Calculated properties

Formula & Symmetry & Functional & Formation energy [eV/atom] \\
\hline
ZnCrP$_2$O$_7$ & P$\bar{1}$ & r2SCAN+U & -2.3 \\